Computed values

formula & space group & system & functional & remark & result \\
\hline
Ge3Si3N8 & R3 & neutral N interstitial, 28-atom cell, from the pure elements & PBE+D3 & doubtful: it includes the strain energy of another functional's geometry & ΔE$_{f}$ 3.91 eV \\
rhombohedral GaAlSbAs & R3m & - & WC & - & calculated bandgap 0.19 eV \\
scheelite-type zirconium(IV) silicate & - & (001) face, 5.3 Å thick film & DFT-LDA & - & CBM depth below vacuum 3.68 eV \\
monoclinic BiSbTe$_{3}$ & Cm & nanosheet, 2L & DFT-LDA & - & CBM depth below vacuum 4.42 eV \\
tetragonal intermetallic Cr$_{2}$Tl & I4/mmm & (100) face, 7.6 Å thick film & DFT (PBEsol) & doubtful & mean nearest-neighbour distance 2.298 Å; film thickness (nucleus to nucleus) 6.710 Å; minimum interatomic distance 2.019 Å \\
rhombohedral MgZnSiGeO$_{6}$ & R3 & - & DFT (PBE) & - & average electron effective mass 0.31 mₑ \\
trigonal TaWMo$_{3}$P$_{5}$ (tantalum tungsten molybdenum phosphide) & P3m1 & substitutional As on the P site (site 4 of 5), 1/20 substitution & DFT (PBE) & - & density of states within about 0.4 eV of the Fermi energy 0.400 states/eV per atom \\
triclinic Sn$_{3}$Si$_{5}$ (tin silicide) & P1 & neutral Si vacancy defect (site 1 of 5), 32-atom supercell, Si-rich conditions & r2SCAN meta-GGA & doubtful: it includes the strain energy of another functional's geometry & ΔE$_{f}$ 0.31 eV \\